Simulation summary

Q: What does RPBE on rescaled r²SCAN geometries give for the Ta-Ta pair (Ta on Cu's site) in Cu in Fm-3m (108-site supercell) (remark: not checked against measurements; the interaction reaches far, so further shells and periodic images may matter; only an order of magnitude, with no vibrational entropy)?
A: The log10 of the equilibrium association constant K = [XY]/([X][Y]) in dilute solution at 100 °C (pair and free-solute concentrations per host atom) is 4.9 and the log10 of the equilibrium association constant K = [XY]/([X][Y]) in dilute solution at 400 °C (pair and free-solute concentrations per host atom) is 3.2.